Calculated properties

compound  space group  theory  largest lasting moment of a d shell in the paramagnet [μB]  largest instantaneous moment of a d shell [μB]
Ti$_{2}$Sn  P6$_{3}$/mmc  PBEsol+DMFT  0.213  1.695